We ran HSE06@PBE on GaInZnTe4 (C2) ((001) plane strained biaxially by +3%) and found that its theoretical direct band gap is 1.325 eV.

When Mo2WS6 (P3m1) (uniaxially strained by +2% along [11-20]) is calculated with PET-OMAD-S+D3(BJ) (machine-learned potential), the volume is 16.4 Å³ per atom.

We ran PBE+D3 on BiAsN2F2 (C2/c) (+3% shear deformation between [001] and [010]) (remark: doubtful: the k-points may have missed a band edge, or a crossing of bands) and found that its theoretical band gap Eg is 2.12 eV.

When SnSiO4 (Cmmm) ((100) plane strained biaxially by +1.6%) is calculated with LDA, the volume is 9.9 Å³ per atom.